r2SCAN+rVV10 gives polar orthorhombic (Pca21) ZrO₂ with Ca on 3.12% of the cation sites and compensating vacancies on 1.56% of the O sites ((111) epitaxial film, biaxial strain of 0%, alloy modelled by one Zr₃₁CaO₆₃ SQS, spatially uniform switching via a tetragonal structure) a V‡ per cation site of 34.01 Å^3 and a computed band gap Eg (at the transition state) of 4.23 eV.
r2SCAN+rVV10 gives ZnO in the wurtzite structure ((0001) layer, -2% biaxial strain, lowest polarization-inversion path found with no constraint on the path, 48 formula units) a V‡ per cation site of 23.45 Å^3, a saddle-point c/a ratio of 1.715 and a computed band gap Eg (at the transition state) of 1.17 eV.
r2SCAN+rVV10 predicts that polar orthorhombic (Pca21) Hf₀.₅Zr₀.₅O₂ with La on 6.25% of the cation sites and compensating vacancies on 1.56% of the O sites (+3% biaxial strain relative to the polar phase's (001) plane, lowest-energy orientation for this phase, one Hf₁₅Zr₁₅La₂O₆₃ SQS cell) has an average volume per cation of 35.35 Å^3 and a mean biaxial stress (tension positive) of 7.7 GPa.
r2SCAN+rVV10 gives polar orthorhombic (Pca21) ZrO₂ with Y on 6.25% of the cation sites and compensating vacancies on 1.56% of the O sites (ε = -1% (biaxial), (001) film, Zr₃₀Y₂O₆₃ SQS supercell, uniform P reversal, oxygen moving across the cation planes via a Pbcm structure) a V‡ per cation site of 33.23 Å^3 and a computed band gap Eg (at the transition state) of 3.66 eV.
r2SCAN+rVV10 predicts that tetragonal (P42/nmc) ZrO2 with La on 6.25% of the cation sites and Mo on 3.12% of the cation sites (stress-free, one quasi-random Zr29La2MoO64 cell) has an average volume per cation of 34.31 Å^3.
r2SCAN+rVV10 gives wurtzite AlN with Ca on 12.5% of the cation sites and Zr on 12.5% of the cation sites (stress-free, one quasi-random Al36Ca6Zr6N48 cell, lowest unconstrained path found for polarization reversal in 48 formula units) a V‡ per cation site of 23.79 Å^3, a saddle-point c/a ratio of 1.577 and a computed band gap Eg (at the transition state) of 2.44 eV.
r2SCAN+rVV10 predicts that monoclinic Hf₀.₅Zr₀.₅O₂, space group P21/c, doped with scandium (6.25% of cation sites) and containing 1.56% compensating oxygen vacancies (+3% biaxial strain relative to the polar phase's (111) plane, lowest-energy orientation for this phase, one Hf₁₅Zr₁₅Sc₂O₆₃ SQS cell) has an average volume per cation of 33.98 Å^3 and a mean biaxial stress (tension positive) of 0.4 GPa.
r2SCAN+rVV10 gives t-phase Hf₀.₅Zr₀.₅O₂ (space group P42/nmc) (+2% biaxial strain relative to the polar phase's (101) plane, lowest-energy orientation for this phase, one Hf₁₆Zr₁₆O₆₄ SQS cell) (remark: the tetragonal cell is distorted, and is tetragonal only on average) an average volume per cation of 33.78 Å^3 and a mean biaxial stress (tension positive) of 1.8 GPa.
r2SCAN+rVV10 gives wurtzite AlN with Mg on 16.7% of the cation sites and Ta on 8.33% of the cation sites ((0001) film at +1% biaxial strain, one quasi-random Al36Mg8Ta4N48 cell) an average volume per cation of 22.25 Å^3, an axial ratio c/a of 1.551, an internal parameter u averaged over the cell of 0.3883 and a mean biaxial stress (tension positive) of 3.7 GPa.
r2SCAN+rVV10 predicts that polar orthorhombic (Pca21) HfO₂ with In on 18.8% of the cation sites and compensating vacancies on 4.69% of the O sites (zero pressure, single Hf₂₆In₆O₆₁ SQS realization, lowest switching path found with all atoms free to move independently, 32 f.u.) has a V‡ per cation site of 33.52 Å^3 and a computed band gap Eg (at the transition state) of 3.33 eV.
r2SCAN+rVV10 gives wurtzite-type GaN with calcium substituted on 4.17% and zirconium on 4.17% of the cation sites (zero pressure, single Ga₄₄Ca₂Zr₂N₄₈ SQS realization, lowest switching path found with all atoms free to move independently, 48 f.u.) a V‡ per cation site of 23.91 Å^3, a saddle-point c/a ratio of 1.631 and a computed band gap Eg (at the transition state) of 1.97 eV.
r2SCAN+rVV10 predicts that nonpolar layered hexagonal AlN in which the layers are held flat, beryllium substitutes for 6.25% of the cations and 2.08% of the nitrogen sites are left empty to compensate (0 GPa, Al₄₅Be₃N₄₇ quasirandom supercell, single configuration) has an average volume per cation of 19.24 Å^3 and an axial ratio c/a of 1.262.
r2SCAN+rVV10 predicts that Hf₀.₅Zr₀.₅O₂ in the tetragonal P42/nmc structure with Gd replacing 6.25% of the cations, charge-balanced by vacancies on 1.56% of the O sites (+3% biaxial strain relative to the polar phase's (111) plane, lowest-energy orientation for this phase, one Hf₁₅Zr₁₅Gd₂O₆₃ SQS cell) (remark: the tetragonal cell is distorted, and is tetragonal only on average) has an average volume per cation of 34.60 Å^3 and a mean biaxial stress (tension positive) of 5.2 GPa.
r2SCAN+rVV10 gives wurtzite-structure Ga₀.₇₅Sc₀.₂₅N with 2.08% of its cation sites occupied by In (0 GPa, Ga₃₅Sc₁₂InN₄₈ quasirandom supercell, single configuration) an average volume per cation of 24.15 Å^3, an axial ratio c/a of 1.591 and an internal parameter u averaged over the cell of 0.3833.
r2SCAN+rVV10 predicts that Pca21-phase Hf₀.₅Zr₀.₅O₂ with W on 12.5% and vacancies on 6.25% of the cation sites, the vacancies compensating the dopant charge (fully relaxed at zero stress, one Zr₁₄Hf₁₂W₄O₆₄ special quasirandom structure, uniform switching path that exchanges the polar and spacer layers) (remark: the polar phase is strongly distorted) has a V‡ per cation site of 33.86 Å^3 and a computed band gap Eg (at the transition state) of 2.95 eV.
r2SCAN+rVV10 gives tetragonal HfO₂:Ti (P42/nmc, Ti at 9.38% of cations) (0 GPa, Hf₂₉Ti₃O₆₄ quasirandom supercell, single configuration) (remark: the tetragonal cell is distorted, and is tetragonal only on average) an average volume per cation of 33.00 Å^3.
r2SCAN+rVV10 predicts that polar orthorhombic (Pca21) ZrO₂ with Yb on 18.8% of the cation sites and compensating vacancies on 4.69% of the O sites (0 GPa, Zr₂₆Yb₆O₆₁ quasirandom supercell, single configuration) (remark: the polar phase is strongly distorted) has an average volume per cation of 34.40 Å^3 and a ⟨δ_polar⟩ of the anions from fluorite sites of 0.170 Å.
r2SCAN+rVV10 gives the antipolar Pbca polymorph of HfO₂ co-substituted with yttrium (12.5% of metal sites) and germanium (6.25% of metal sites) and compensated by oxygen vacancies (3.12% of oxygen sites) (0 GPa, Hf₂₆Y₄Ge₂O₆₂ quasirandom supercell, single configuration) an average volume per cation of 33.50 Å^3.
r2SCAN+rVV10 gives layered hexagonal (held flat) GaN with Zn on 2.08% of the cation sites and O on 2.08% of the anion sites (stress-free, one quasi-random Ga47ZnN47O cell) an average volume per cation of 22.23 Å^3 and an axial ratio c/a of 1.426.
r2SCAN+rVV10 gives antipolar orthorhombic (Pbca) ZrO2 with Mg on 3.12% of the cation sites and compensating vacancies on 1.56% of the O sites (clamped to the polar phase's (001) plane at -2% biaxial strain, in its own lowest orientation, one quasi-random Zr31MgO63 cell) an average volume per cation of 33.63 Å^3 and a mean biaxial stress (tension positive) of -0.2 GPa.
r2SCAN+rVV10 predicts that HfO₂ in the tetragonal P42/nmc structure with Y replacing 6.25% of the cations, charge-balanced by vacancies on 1.56% of the O sites (-2% biaxial strain relative to the polar phase's (001) plane, lowest-energy orientation for this phase, one Hf₃₀Y₂O₆₃ SQS cell) has an average volume per cation of 32.41 Å^3 and a mean biaxial stress (tension positive) of -7.6 GPa.
r2SCAN+rVV10 predicts that wurtzite-type AlN with lithium substituted on 8.33% and tantalum on 8.33% of the cation sites (0 GPa, Al₄₀Li₄Ta₄N₄₈ quasirandom supercell, single configuration) has an average volume per cation of 21.44 Å^3, an axial ratio c/a of 1.564 and an internal parameter u averaged over the cell of 0.3907.
r2SCAN+rVV10 gives antipolar orthorhombic (Pbca) HfO2 with Sc on 18.8% of the cation sites and compensating vacancies on 4.69% of the O sites (stress-free, one quasi-random Hf26Sc6O61 cell) an average volume per cation of 32.79 Å^3.
r2SCAN+rVV10 gives wurtzite-structure Al₀.₆₇Sc₀.₃₃N with 8.33% of its cation sites occupied by La ((0001) film, biaxial strain ε = 0%, one quasi-random cation arrangement in an Al₂₈Sc₁₆La₄N₄₈ cell) an average volume per cation of 24.47 Å^3, an axial ratio c/a of 1.531, an internal parameter u averaged over the cell of 0.3964 and a mean biaxial stress (tension positive) of 0.0 GPa.
r2SCAN+rVV10 gives antipolar orthorhombic (Pbca) ZrO2 with La on 12.5% of the cation sites and Ta on 12.5% of the cation sites (stress-free, one quasi-random Zr24La4Ta4O64 cell) an average volume per cation of 34.69 Å^3.
r2SCAN+rVV10 predicts that polar orthorhombic (Pca21) HfO2 with Ba on 3.12% of the cation sites and compensating vacancies on 1.56% of the O sites ((111) film at -2% biaxial strain, one quasi-random Hf31BaO63 cell, uniform polarization reversal with oxygen crossing the cation planes, through Pbcm) has a V‡ per cation site of 32.25 Å^3 and a computed band gap Eg (at the transition state) of 4.15 eV.
r2SCAN+rVV10 gives wurtzite-structure GaN with 16.7% of its cation sites occupied by In ((0001) film, biaxial strain ε = -2%, one quasi-random cation arrangement in a Ga₄₀In₈N₄₈ cell) an average volume per cation of 23.17 Å^3, an axial ratio c/a of 1.677, an internal parameter u averaged over the cell of 0.3715 and a mean biaxial stress (tension positive) of -8.8 GPa.
r2SCAN+rVV10 predicts that ZrO₂ in the tetragonal P42/nmc structure with La replacing 18.8% of the cations, charge-balanced by vacancies on 4.69% of the O sites (0 GPa, Zr₂₆La₆O₆₁ quasirandom supercell, single configuration) (remark: the tetragonal cell is distorted, and is tetragonal only on average; nearer to cubic than to tetragonal) has an average volume per cation of 35.42 Å^3.
r2SCAN+rVV10 gives antipolar orthorhombic (Pbca) Hf0.5Zr0.5O2 with Gd on 12.5% of the cation sites, Ti on 6.25% of the cation sites and compensating vacancies on 3.12% of the O sites (stress-free, one quasi-random Hf13Zr13Gd4Ti2O62 cell) an average volume per cation of 34.03 Å^3.
r2SCAN+rVV10 gives polar orthorhombic (Pca21) HfO₂ with Sr on 3.12% of the cation sites and compensating vacancies on 1.56% of the O sites ((111) epitaxial film, biaxial strain of -1%, alloy modelled by one Hf₃₁SrO₆₃ SQS, spatially uniform switching via a tetragonal structure) (remark: the tetragonal structure is distorted) a V‡ per cation site of 33.27 Å^3 and a computed band gap Eg (at the transition state) of 4.55 eV.
r2SCAN+rVV10 gives wurtzite-structure AlN with 16.7% of its cation sites occupied by Sc (0 GPa, Al₄₀Sc₈N₄₈ quasirandom supercell, single configuration) an average volume per cation of 21.88 Å^3, an axial ratio c/a of 1.571 and an internal parameter u averaged over the cell of 0.3872.
r2SCAN+rVV10 predicts that antipolar orthorhombic (Pbca) Hf0.5Zr0.5O2 with Ga on 6.25% of the cation sites and compensating vacancies on 1.56% of the O sites (clamped to the polar phase's (001) plane at -1% biaxial strain, in its own lowest orientation, one quasi-random Hf15Zr15Ga2O63 cell) has an average volume per cation of 32.84 Å^3 and a mean biaxial stress (tension positive) of -2.6 GPa.